[r2SCAN] lithium niobite (LiNbO₂) [P6₃/mmc, #194], uniaxial strain ∥ [112̄0]: +2%: mean lattice thermal conductivity at 300 K = 18.21 W/(m K), lattice thermal conductivity across the c axis at 300 K = 25.04 W/(m K), lattice thermal conductivity along the c axis at 300 K = 4.536 W/(m K), mean lattice thermal conductivity at 300 K with a single isotope of each element = 18.47 W/(m K)
[r2SCAN] AgCaSbO4 [I-4]: lowest optical phonon at the zone centre (negative if imaginary) = 43.91 cm⁻¹
[HSE06] TiWB [Cmcm, #63]: energy of formation = -0.63 eV per atom
[HSE06] Ba₃NiO₄ [R3̄c, #167]: lowest optical phonon at the zone centre (negative if imaginary) = -753.7 cm⁻¹
[r²SCAN+rVV10] Co₂SbAsS₂ [P2₁, #4], uniaxial strain ∥ [001]: +1%: energy relative to the unstrained cell = 1.411 meV/atom, uniaxial stress, positive in tension = 2.920 GPa
[mBEEF] Mg3ZnSTe3 [R3m]: hole mass (harmonic mean over directions) = 0.520 m_e
[r2SCAN] V₂W [I4/mmm, #139], at the lattice parameters of Ta₂W: mean distance to the nearest neighbour = 2.780 Å, mean distance from the V site to its 14 nearest neighbours = 3.012 Å
[r2SCAN] NbTi₂Ru [P4/mmm, #123]: resistivity at 300 K = 37.1 μΩ cm